Simulation summary

Task: estimate the DFT-r2SCAN result for CaMg₂Pt₂ (space group P4/mbm).
Answer: CIE L* 80, CIE 1976 a* coordinate 0.00, b* 10 and C*_ab 10

Task: estimate the DFT-r2SCAN result for Ca₅Au₆Zn (space group Immm).
Answer: CIE L* 82, CIE 1976 a* coordinate -1, b* 3 and C*_ab 3

Task: estimate the DFT-r2SCAN result for Mg2IrCu (space group P4/mmm).
Answer: CIE L* 83, CIE 1976 a* coordinate 3, b* 8 and C*_ab 8

Q: What does DFT-r2SCAN give for Pd₄Au₃Sn₂ (space group C2/m)?
A: The CIE L* is 77, the CIE 1976 a* coordinate is 4, the b* is 5 and the C*_ab is 6.

Q: What does DFT-r2SCAN give for Sc₆Ni₅Zn (space group Cmmm)?
A: The CIE L* is 65, the CIE 1976 a* coordinate is 3, the b* is -6 and the C*_ab is 7.

Task: estimate the DFT-r2SCAN result for SrPt3Al9 (space group R32).
Answer: CIE L* 72, CIE 1976 a* coordinate 0.00, b* -3 and C*_ab 3

Task: estimate the DFT-r2SCAN result for LaIrAuSn₂ (space group P4/nmm).
Answer: CIE L* 74, CIE 1976 a* coordinate 0.00, b* 5 and C*_ab 5

Q: What does DFT-r2SCAN give for Zr5Ni4Al (space group P4/m)?
A: The CIE L* is 79, the CIE 1976 a* coordinate is 2, the b* is 0.00 and the C*_ab is 2.

Q: What does DFT-r2SCAN give for V₃Pd₂ (space group I4/mmm)?
A: The CIE L* is 84, the CIE 1976 a* coordinate is -4, the b* is 4 and the C*_ab is 5.

Task: estimate the DFT-r2SCAN result for TaNb5Mo6 (space group Immm).
Answer: CIE L* 78, CIE 1976 a* coordinate 3, b* -2 and C*_ab 4

Q: What does DFT-r2SCAN give for Nb₄InC₂P (space group P6̄m2)?
A: The CIE L* is 76, the CIE 1976 a* coordinate is -2, the b* is 0.00 and the C*_ab is 2.

Q: What does DFT-r2SCAN give for Co₅Pt (space group P4/mmm)?
A: The CIE L* is 83, the CIE 1976 a* coordinate is 0.00, the b* is 0.00 and the C*_ab is 0.00.

Task: estimate the DFT-r2SCAN result for BaGa3Al4 (space group P4/mmm).
Answer: CIE L* 82, CIE 1976 a* coordinate 5, b* -6 and C*_ab 7

Task: estimate the DFT-r2SCAN result for Ba2LaReO6 (space group Fm-3m).
Answer: CIE L* 44, CIE 1976 a* coordinate 0.00, b* -7 and C*_ab 7

Task: estimate the DFT-r2SCAN result for PtZnSn (space group F4̄3m).
Answer: CIE L* 88, CIE 1976 a* coordinate -1, b* 39 and C*_ab 39

Q: What does r2SCAN+rVV10 give for BaLaSe₂ (space group P6₃/mmc)?
A: The CIE L* is 38, the CIE 1976 a* coordinate is 4, the b* is -4 and the C*_ab is 6.

Task: estimate the DFT-r2SCAN result for Ba₂RhPtGa₆ (space group R3̄m).
Answer: CIE L* 80, CIE 1976 a* coordinate -3, b* 3 and C*_ab 4

Task: estimate the DFT-r2SCAN result for Y₄Au₃Al (space group Pmm2).
Answer: CIE L* 80, CIE 1976 a* coordinate -1, b* 12 and C*_ab 12

Q: What does DFT-r2SCAN give for MgRhAuZn (space group Pmmm)?
A: The CIE L* is 76, the CIE 1976 a* coordinate is 1, the b* is 4 and the C*_ab is 4.

Task: estimate the r2SCAN+rVV10 result for BaIrBi₃ (space group Pmn2₁).
Answer: CIE L* 75, CIE 1976 a* coordinate 2, b* 0.00 and C*_ab 2

Task: estimate the DFT-r2SCAN result for Ag₄Zn₅Al₂ (space group P2/m).
Answer: CIE L* 89, CIE 1976 a* coordinate 0.00, b* 1 and C*_ab 1

Q: What does DFT-r2SCAN give for CuTi2S4 (space group R-3m)?
A: The CIE L* is 68, the CIE 1976 a* coordinate is -1, the b* is 5 and the C*_ab is 5.

Q: What does DFT-r2SCAN give for Y₅Rh₄Ga (space group P4/mmm)?
A: The CIE L* is 73, the CIE 1976 a* coordinate is 7, the b* is 6 and the C*_ab is 9.

Task: estimate the DFT-r2SCAN result for Ca₂MgCu₄Ga₃ (space group P4̄m2).
Answer: CIE L* 89, CIE 1976 a* coordinate -5, b* 9 and C*_ab 11

Q: What does DFT-r2SCAN give for C15 NpFe₂?
A: The CIE L* is 82, the CIE 1976 a* coordinate is -3, the b* is 5 and the C*_ab is 6.

Task: estimate the DFT-r2SCAN result for LaYRh₂Ga₂ (space group P3̄m1).
Answer: CIE L* 78, CIE 1976 a* coordinate 1, b* 2 and C*_ab 2

Q: What does DFT-r2SCAN give for LaNi₂Cu (space group R3m)?
A: The CIE L* is 79, the CIE 1976 a* coordinate is -2, the b* is -1 and the C*_ab is 2.

Q: What does DFT-r2SCAN give for Ni₄Cu₂Si₇ (space group C2/m)?
A: The CIE L* is 75, the CIE 1976 a* coordinate is -2, the b* is -1 and the C*_ab is 3.

Q: What does DFT-r2SCAN give for La2Rh4CuGa3 (space group P-4m2)?
A: The CIE L* is 80, the CIE 1976 a* coordinate is -1, the b* is 5 and the C*_ab is 5.

Q: What does DFT-r2SCAN give for MgZn₆Ga₁₂ (space group R3̄)?
A: The CIE L* is 93, the CIE 1976 a* coordinate is 0.00, the b* is 2 and the C*_ab is 2.

Q: What does DFT-r2SCAN give for La₃Hf₂N₆ (space group I4/mmm)?
A: The CIE L* is 55, the CIE 1976 a* coordinate is 2, the b* is -7 and the C*_ab is 7.

Task: estimate the DFT-r2SCAN result for NbMo₃B₄ (space group Amm2).
Answer: CIE L* 78, CIE 1976 a* coordinate 0.00, b* 4 and C*_ab 4